Computed values

[r2SCAN+SOC] calcium silver gold antimonide (Ca2AgAu4Sb3) (P-4m2): cell volume per atom = 24 A^3/atom
[HSE] Sr-Ni-Zn compound SrNiZn2 (R3m): formation enthalpy = -0.2 eV/atom
[r²SCAN] barium copper silver oxide (Ba2Cu3AgO4) (C2/m), uniaxial strain ∥ [010]: +1%: elastic strain energy = 0.418 meV atom⁻¹, uniaxial stress (tension positive) = 0.772 GPa
[mTASK] Ba3MgO4 (Pm-3m): effective mass of electrons = 0.37 m_e